Simulation summary

compound, symmetry, method, remark, mixing energy relative to Sr3CaO4 and Ba3CaO4 in the Pm-3m structure [meV per atom]
BaSr2CaO4, P4/mmm, rigid-ion Morse (force field), doubtful: the cell and its end members may not have kept one structure, 26.97
Ba2SrCaO4, P4/mmm, DFT-r2SCAN, doubtful: two programs disagree under PBEsol, 31.38